Computed values

formula & symmetry & case & method & remark & result \\
\hline
substitutional H on the S site in freestanding GaS monolayer & - & - & HSE06 hybrid DFT & not checked against measurements & charge-neutral formation energy with respect to H2 gas and α-sulfur 3.44 eV \\
gas-phase dissociative electron attachment e⁻ + CrMe2 → CrMe⁻ + CH3 & - & - & PBE0-D3(BJ)//ωB97X-D3(BJ) & not checked against measurements & thermodynamic threshold energy at 0 K 1.57 eV \\
β-Si3N4(0001) (NH2: 6.0 nm⁻², NH: 6.0 nm⁻²) & - & band of the antisymmetric N-H stretch of weakly hydrogen-bonded NH2 bonded to Si (4 modes per cell) at the reacting site before the step N-MoF5* + N2H4 → N-MoF4(NHNH2)* + HF (earlier: MoF6 binds at N-H and loses F as HF; one surface proton had also moved), computational cell 1.5 nm² in area & rev-vdW-DF2 & not checked against measurements & out-of-plane IR intensity per cell 13 km/mol \\
H interstitial near the nitrided SiO2/4H-SiC interface on the polar faces & - & Si-face 4H-SiC(0001) with nitrided SiO2, in the amorphous SiO2 3.5 Å from interface 1, coordinated to 1 O at charge +1 and 1 Si at charge -1 & HISS & one site in one model; a metastable level in HSE06; its depth differs with its charge; the same calculation in HSE06 missed its lab check & +1/0 CTL referenced to the 4H-SiC VBM 3.32 eV \\
Si(OSiH3)3-OSiH3(aq) & - & dash indicates the target bond, before onset of attack & ωB97M-V/SMD//B3LYP-D4 & - & Wiberg bond order (WBO) of the silicon–oxygen bond to the leaving group 0.73; intrinsic atomic orbital (IAO) charge on the Si center 1.95 e; IAO charge on the leaving O -1.02 e; highest occupied orbital eigenvalue ε_H -11.039 eV; energy of the lowest unoccupied molecular orbital (which may be diffuse) 0.713 eV \\
C6H6⁺ + Fe⁻ ion-pair channel in gas-phase electron–Fe(C6H6) collisions & - & - & B2GP-PLYP-D3(BJ)//ωB97X-D3(BJ) & not checked against measurements & thermodynamic threshold energy at 0 K 9.26 eV \\
clean strained Si(001)-(2×1), ε_∥ = −1.5% & - & reaction N (adatom) + Si (top layer) → N (top layer) + Si (adatom) (an adatom's exchange into the top layer), slab model with a 2.29 nm² lateral cell & r2SCAN+rVV10 & - & zero-point energy correction to the activation energy -0.05 eV; ZPE(final state) − ZPE(initial state) -0.03 eV \\
InGaZnO4 in a low-density amorphous state at 5.24 g/cm³ & - & O atom (bonded to 2 Ga and 1 Zn at 1.84 to 1.98 Å), no defects, quench #3 & HSE06 on r2SCAN geometries & such values missed their lab check; a learned potential made the glass & ¹⁷O quadrupole coupling C_Q (eQV_zz/h) 5.34 MHz \\
bare (111)-oriented copper surface & - & ordered monolayer of the phosphonic acid C8H19O3P (R-PO(OH)2 → RPO3H* + ½ H2, R = octyl) & rev-vdW-DF2 & this kind of calculation missed its lab check & surface density that minimises the energy per adsorbed molecule (3.64, 4.55 and 5.21 compared) 4.55 molecules/nm² \\
clean Ge(001)-2x1 & - & neutral Sn atom on Ge's site, slab model with a 1.28 nm² lateral cell & rev-vdW-DF2//r2SCAN+rVV10 & r2SCAN+rVV10 missed its lab check; includes a rearrangement of the surface & energy of the atom in the third layer under a dimer row relative to the ninth layer -0.15 eV \\
aqueous oxidation of the Si-P bond of SiH2(OH)-PH2 (a cluster model of phosphorus-doped silicon) by HO2⁻ & - & 1 M etchant, +3 explicit H2O, multi-step oxidation & ωB97M-V/SMD//B3LYP-D4 & this method missed its lab check & gas-phase electronic contribution to the activation free energy at 25 °C 11.0 kJ/mol; implicit solvation term in ΔG‡ (25 °C) 27.2 kJ/mol; zero-point energy contribution to the Gibbs free energy of activation at 25 °C 1.1 kJ/mol; thermal enthalpy contribution to ΔG‡ at 25 °C -3.7 kJ/mol; entropic component of the activation free energy (−TΔS, 25 °C) 12.2 kJ/mol \\
bare C54-TiSi2(001) & - & Cl atom (bonded to Al, and to Ti of the surface) of intact adsorbed AlMe2Cl, coverage 0.64 per nm² & PBEsol ΔSCF on r2SCAN+rVV10 geometries & not checked against measurements; the thin slab distorts; the surface is metastable, as it has a lower form; at best metastable, as a reacted form is lower & core-level Cl 2p3/2 binding-energy shift (relative to Cl bonded to Al in gaseous AlMe2Cl, after adding the adsorbate-free surface's work function) -2.10 eV \\
beta-Ga2O3 & C2/m & Er on Ga's site, octahedral Ga site, neutral & r2SCAN meta-GGA & - & on-site IFC of Er (softest axis) 14.6 eV/Å²; on-site force constant of Er along the intermediate principal axis 20.4 eV/Å²; maximum principal value of the onsite force-constant tensor Φ_ii of the erbium atom 23.6 eV/Å² \\
tetragonal germanium dioxide & - & C at an interstitial site & r2SCAN with HSE06 band edges & a lower state may be missing; the host's gap may be too narrow & E(+2/0) - E_VBM 3.33 eV; E_CBM - E(+2/0) 0.42 eV \\
carbon & Fd-3m & B at an interstitial site, charge +1, Cs but nearly C2v symmetry, local vibrational mode: the highest of 2, mainly a stretch of C-B & r2SCAN meta-GGA & the structure may be metastable in r2SCAN & harmonic vibrational frequency 1834 1/cm; harmonic local-mode frequency with boron-10 substituted for the defect's boron-11 atom 1880 1/cm; wavenumber ν̃ in the harmonic approximation (C-13 rather than C-12 at a site 1.32 Å away from the defect's B) 1801 1/cm \\
the reaction HCHO* → HCO* + H* on Al-terminated Al3Ti(110) & - & - & harmonic transition-state theory on optB88-vdW//rev-vdW-DF2 & the same calculation in rev-vdW-DF2 missed its lab check on barriers & log10 k_fwd (s⁻¹) at 200 °C 5.1; log10 k_fwd (s⁻¹) at 300 °C 6.5; log10 k_fwd (s⁻¹) at 400 °C 7.6; log10 of the reverse rate constant in s⁻¹ at 300 °C, per site at unit coverages 9.8; log10 of the reaction probability per gas-surface collision at 300 °C 0.0 \\
diamond cubic silicon & Fd-3m & B at an interstitial site, charge 0, spin 1/2, about Cs symmetry, nucleus: Si with 4 Si at 2.34 to 2.35 Å, 3.48 Å from the atom with the most spin, mean of 2 alike & DD-PBE0 on HSE06 geometries & this charge is never the stable one & Voronoi spin population of the atom 0.032 electrons \\
(Mg, La) co-substituted perovskite CaTiO3 (1 Mg on Ti sites and 2 La on Ca sites per 8 formula units) & - & most stable configuration found, fully relaxed, P1 symmetry, pseudocubic a ≤ b ≤ c & r2SCAN+rVV10 & this method missed its lab check; the perovskite cell's tilts and polarity may come from its cation order; functionals disagree on how polar it is; the cell is polar, so this may be a frozen ferroelectric's response & soft-mode frequency along the a axis 83 1/cm; polar soft-mode frequency ω_SM along b 135 1/cm; soft-mode frequency along the c axis 89 1/cm; soft-mode share of the a-axis lattice permittivity 0.36; relative contribution of the soft mode to the lattice dielectric constant along b 0.27; soft-mode share of the c-axis lattice permittivity 0.18 \\
gaseous CrCp2 & - & name: bis(cyclopentadienyl)chromium & binary-encounter-Bethe (BEB) theory on Hartree-Fock orbitals with an ωB97M-V threshold & not checked against measurements; Hartree-Fock's electronic state may differ from DFT's & σ_ion (total, electron impact, 8 eV) 0.296 Å²; σ_ion (total, electron impact, 10 eV) 1.02 Å²; σ_ion (total, electron impact, 12 eV) 2.44 Å²; σ_ion (total, electron impact, 15 eV) 4.64 Å²; σ_ion (total, electron impact, 20 eV) 9.54 Å²; σ_ion (total, electron impact, 30 eV) 17.1 Å² \\
a-HfO2 slab with 6.7 surface OH per nm² & - & reaction Hf(NMe2)4 → HfC8H24N4(H)* (in which the surface's O-H bond parts, with what it took from the surface in brackets; Hf(NMe2)4 = tetrakis(dimethylamido)hafnium) at a full inhibitor layer of bis(dimethylamino)dimethylsilane (bound by SiMe2(NMe2)2 + H* → SiC4H12N* + C2H7N; 1.7 per nm²), in-plane cell area 1.19 nm², pressure of the gas 10 Pa & transition-state theory on r2SCAN+rVV10 & not checked against measurements; one patch of a glass that a learned potential made; with estimated vibrations & log10 of the frequency factor for reaction of the adsorbed molecule in s⁻¹ at 250 °C 9.9; log10 of the rate constant from the adsorbed state in s⁻¹ at 250 °C 4.2 \\
ordered Hf0.5Zr0.5O2 & Pc & Cu at an interstitial site, ordered alloy, lowest-energy configuration along the migration path & HSE06 hybrid DFT & a rival form or path lies close; the supercell may bias an open shell's anisotropy; not checked against measurements & min eig(P_ij), elastic dipole tensor, q = +2, E_F − E_VBM = 0 (positive for expansion) 10.8 eV; middle of the three eigenvalues of the elastic dipole P, charge state q = +2, Fermi level pinned at the VBM, P > 0 for expansion 11.5 eV; largest eigenvalue of the defect force-dipole tensor at charge +2, with the Fermi level at the valence band edge (positive when the defect expands the lattice) 24.2 eV \\
gaseous Ni(tfac)2 & - & tfac: trifluoroacetylacetonato & PBE0-D3(BJ) & a ground state's spin is unsure & molecular dipole 0.03 D; energy of the highest-lying occupied molecular orbital -7.08 eV; calculated E_gap (HOMO-LUMO) 5.00 eV; ZPVE 478.2 kJ/mol; S°(298 K) 623 J/(mol K); ω of the strongest IR band (harmonic) 1670 1/cm \\
amorphous oxide with a metal composition of In:Ga:Zn = 1:3:6 & - & Zn atom (bonded to 4 O at 1.92 to 2.03 Å), no defects, quench #2 & r2SCAN meta-GGA & such values missed their lab check; a learned potential made the glass & ⁶⁷Zn quadrupole coupling constant (C_Q) -16.5 MHz; EFG tensor asymmetry 0.20 \\
gas-phase dissociative ionization e⁻ + AlEtCl → AlEt + Cl⁺ + 2 e⁻ & - & - & B2GP-PLYP-D3(BJ)//ωB97X-D3(BJ) & not checked against measurements & thermodynamic threshold energy at 0 K 16.56 eV \\